DFT results

crystal  symmetry  case  functional  remark  result
gaseous ZnMe(NMe2)⁺  -  doublet, cation of: (dimethylamido)(methyl)zinc  ωB97X-D3(BJ)  a structure keeps a stray imaginary mode  Hirshfeld charge on the Zn atom 0.64 e; Hirshfeld charge on the methyl ligand -0.08 e; Hirshfeld charge on the dimethylamido ligand 0.44 e; Hirshfeld spin population on the Zn atom 0.04; Hirshfeld spin population on the methyl ligand -0.01; Hirshfeld spin population on the dimethylamido ligand 0.96
Co adatom on Co(10-10)  -  -  r2SCAN+rVV10  this method missed its lab check on metal adatoms  adsorption energy from the free atom (negative if bound) -4.239 eV
monoclinic HfO2  P21/c  interstitial Li, charge +1, no free-carrier scattering, 1e20 defects/cm³, averaged over directions  HSE06 (partly with r2SCAN force constants) + T-matrix and Boltzmann transport  the same calculation in r2SCAN missed its lab check on dopants that give free carriers; the defect's scattering is probably a little low; the host's anharmonic force constants fit less well than usual; rough, as an atom is too loosely held to be harmonic  lattice thermal conductivity at 300 K (free paths limited by boundaries to 20 nm) 4.96 W/(m K); lattice thermal conductivity at 300 K (free paths limited by boundaries to 100 nm) 7.59 W/(m K); lattice thermal conductivity at 300 K (free paths limited by boundaries to 1000 nm) 10.5 W/(m K)
YMgCu4  F-43m  -  r²SCAN  -  lattice constant a 7.1682 Å
a single In adatom on Si(111), with one H on each top Si atom  -  unreacted with the surface  r2SCAN+rVV10  this method missed its lab check  binding energy against the free atom (positive if bound) 0.76 eV
gas-phase reaction InMe2(iBu) → InHMe2 + Me2C=CH2  -  -  r2SCAN-D4//PBE0-D3(BJ)  not checked against measurements  reaction enthalpy at 298 K 83.4 kJ/mol
wurtzite Zn0.67Mg0.33O doped with Ce (4.17% of cation sites), charge-compensated by cation vacancies (4.17% of cation sites)  -  stress-free, one quasi-random Zn28Mg16Ce2O48 cell  HSE06  not checked against measurements  static permittivity perpendicular to c (at fixed strain) 7.65; static permittivity along c (at fixed strain) 10.30
[Ni(C2H6NO)(H2O)4]⁺ cation in water  -  octahedral, triplet, ligand bound by 1 alcohol O and 1 amine N; ligand, in any protonation state: ethanolamine  ωB97M-V/SMD//B3LYP-D4 with no outer waters  -  intrinsic atomic orbital charge on Ni 1.35 e; intrinsic atomic orbital charge on the ethanolamine ligand -0.67 e; mean intrinsic atomic orbital charge per water ligand 0.08 e; intrinsic atomic orbital charge on the most positive H 0.431 e; spin population on Ni 1.74
the aqueous equilibrium [MnCl(H2O)5]⁺ + Cl⁻ ⇌ [MnCl2(H2O)4] + H2O  -  -  r2SCAN-D4/SMD//B3LYP-D4 with 12 explicit outer waters  the same calculation in ωB97M-V/SMD missed its lab check; the method's mean absolute error on like measurements is 1.9 log units  log10 of the binding constant at 25 °C 0.8
RuCp2 adsorbed on bare Ta(110)  -  coverage 0.81 per nm², intact  r2SCAN+rVV10  partly dissociated, with a bond stretched by over 18%  shortest bond from adsorbate Ru to surface Ta 2.70 Å; shortest bond from adsorbate C to surface Ta 2.13 Å; shortest bond from adsorbate H to surface Ta 2.09 Å; largest change in Ru-C bond length on adsorption 1.095 Å; largest change in C-C bond length on adsorption 0.131 Å; largest change in C-H bond length on adsorption 0.083 Å
gas-phase dissociative ionization e⁻ + mmp → CH3OCH2C(CH3)2 + O⁺ + 2 e⁻  -  parent molecule: 1-methoxy-2-methyl-2-propoxyl radical  ωB97M-V//ωB97X-D3(BJ)  not checked against measurements; unsure, as CCSD(T) disagrees  thermochemical threshold energy at 0 K 17.81 eV
gas-phase ion-pair formation e⁻ + Si(tBu)Cl3 → Si(tBu)Cl2⁺ + Cl⁻ + e⁻  -  -  r2SCAN-D4//ωB97X-D3(BJ)  not checked against measurements  thermochemical threshold energy at 0 K 8.19 eV
gaseous TeO(OH)⁺  -  singlet, cation of: hydroxooxotellurium  ωB97X-D3(BJ)  -  shortest Te-O distance (center to ligand) 1.740 Å; longest Te-O distance (center to ligand) 1.857 Å; O-Te-O angle 105 degrees
gas-phase ligand exchange Rh(acac)(cod) + SiH2Cl2 → Rh(cod)Cl + SiH2ClOC(CH3)(CHC(CH3)(O))  -  acac: acetylacetonate, cod: 1,5-cyclooctadiene  ωB97M-V//ωB97X-D3(BJ)  not checked against measurements; the saddle lies below the separated products  activation enthalpy at 298 K (from separated reactants, singlet path) 47.4 kJ/mol
bare α-Al2O3(0001)  -  band of the skeletal bend at Al bonded to six O (mixed with the Hf-O stretch of O bonded to three Al and Hf; antisymmetric Al-O stretch of O bonded to three Al and Hf; one mode per cell) at the reacting site after the step HfCl4 → HfCl3* + Cl*, 1.4 nm² cell  r2SCAN+rVV10  such values missed their lab check in r2SCAN+rVV10; the product may have lower forms  harmonic wavenumber 760 cm-1
amorphous TiO2 with 4.1 OH per nm²  -  reaction [C4H9O3P]H* + Ru(EtCp)2 → [C4H9O3P]Ru(EtCp)* + EtCpH (Ru(EtCp)2 = bis(ethylcyclopentadienyl)ruthenium) at a full inhibitor layer of butylphosphonic acid (bound by BuPO3H2 + OH* → PC4H10O3* + H2O; 3.4 per nm²), 1.46 nm² cell, gas at 10 Pa  transition-state theory on r2SCAN+rVV10  not checked against measurements; one patch of a glass that a learned potential made; with estimated vibrations  log10 of the net rate per site in s⁻¹, ignoring competing reactions (150 °C) -24.8; log10 of the net rate per site in s⁻¹, ignoring competing reactions (250 °C) -20.4; log10 of the net rate per site in s⁻¹, ignoring competing reactions (350 °C) -17.4
reaction SiBr* → Br* + Si* on Si-terminated TiSi(210) (axes b < c < a)  -  -  r2SCAN+rVV10//rev-vdW-DF2  the same calculation in rev-vdW-DF2 missed its lab check  activation barrier from the adsorbed reactant 0.09 eV
the reaction N2H4* + Br* → NH2NH* + HBr* on Mo(321)  -  -  harmonic transition-state theory on RPBE//rev-vdW-DF2  a lower path, on which other bonds change too, may exist  log10 of the forward rate constant in s⁻¹ (200 °C, per site at unit coverages) -8.3; log10 of the forward rate constant in s⁻¹ (300 °C, per site at unit coverages) -4.5; log10 of the forward rate constant in s⁻¹ (400 °C, per site at unit coverages) -1.9; log10 of the backward rate constant in s⁻¹ (300 °C, per site at unit coverages) 9.5
bare Ru(0001) surface  -  inhibitor layer of dichlorodimethylsilane (bound by SiMe2Cl2 → SiC2H5Cl2* + ½ H2), 1.57 nm² cell  RPBE//r2SCAN+rVV10  r2SCAN+rVV10 missed its lab check on layers' densities and losses; a denser layer of further products may form; a molecule has in effect broken  saturation coverage (until sites run out or further molecules gain over 0.6 eV less than the first) 2.5 molecules per nm²
HfSiO4  I41/amd  Si-site vacancy, net spin 2 μB at charge -2 and 1 μB at charge -3  HISS + one-dimensional multiphonon theory with HSE06 coupling  one charge is never the lowest (negative U); the spin is unsure; from an extrapolated curve; other routes probably dominate; such values missed their lab check badly, and real capture can be far faster  direct multiphonon capture cross-section at 300 K (hole capture at charge -3) 1.5e-19 cm²
the reaction Al(N(CH3)2)(Cp)* → Al(Cp)* + N(CH3)2* on Al/Ir-terminated IrAl(110)  -  -  rev-vdW-DF2  the barrier may be far too high, as the path may not begin at the reactant's lowest pose  Al-N distance in the transition state (breaking bond) 2.85 Å; magnitude of the transition state's imaginary frequency (rigid slab) 140 cm-1; net Bader charge on the adsorbate in the transition state 0.49 e; zero-point correction to the forward barrier 0.02 eV
gaseous AsH2Br  -  name: bromoarsine  r2SCAN-D4//ωB97X-D3(BJ)  this method's mean absolute error is over its lab check's limit  vertical ionization energy 9.79 eV
hcp Hf twin boundary with twin plane (31-42)  -  -  PBEsol + Landauer transport  the same calculation in r2SCAN missed its lab check; may depend on the cell's size  specific resistance 2.81 fΩ m²; mean electron reflection probability 59.7 %; Landauer conductance per area 0.2123 ×10¹⁵ S/m²
unmodified (10-10) surface of B4-type (wurtzite) ZnO  -  reaction ZnCl2(CH3CN)* + CH3CN(g) → ZnCl2(CH3CN)2* at a top Zn atom (originally bonded to 3 O), 1.34 nm² cell  r2SCAN+rVV10  not checked against measurements; a state may be metastable  reaction energy of the ligand's uptake -0.55 eV